Computed values

compound & case & functional & remark & change in work function after coating (Δφ) [eV] \\
\hline
bare (0001)-oriented ruthenium surface & ordered monolayer of the phosphonic acid C11H25O3P (R-PO(OH)2 → RPO3H* + ½ H2, R = undecyl), 1-molecule cell, 3.17 molecules/nm² & r²SCAN+rVV10 on rev-vdW-DF2 geometries & this kind of calculation missed its lab check; such changes were mostly too negative & -2.26 \\